Computed values

K$_{2}$PbSnAs$_{2}$(11-20) (space group P3m1), 8.4-Å-thick slab / HSE06 / computed smallest direct gap 1.186 eV
HfGeO$_{4}$(010) (space group Cmmm), 9.9-Å-thick slab / HSE06@PBE / computed smallest direct gap 2.807 eV
HfZr$_{2}$S$_{3}$Se$_{3}$ (space group Cm), 2D sheet, thickness of 2 layers / r²SCAN+D3(BJ) / computed smallest direct gap 1.104 eV
BaVAsO$_{6}$ (space group P312) / WC / computed smallest direct gap 1.449 eV
MgHf$_{2}$O$_{5}$(001) (space group Cmcm), 10.4-Å-thick slab / HSE06@PBE / computed smallest direct gap 5.376 eV
SnCl2 (space group C2/m), sheet, 1 layer / r²SCAN+rVV10 / computed smallest direct gap 2.867 eV [measured: bulk SnCl2 (Pnma): band gap = 3.9 eV]
BeCdSn$_{2}$As$_{4}$ (space group I-4) / HSE06 / computed smallest direct gap 0.798 eV
La$_{2}$Se$_{3}$ (space group P2$_{1}$/m) / HSE06 / computed smallest direct gap 1.431 eV [measured: La2Se3 (I-43d): band gap = 2.3 eV]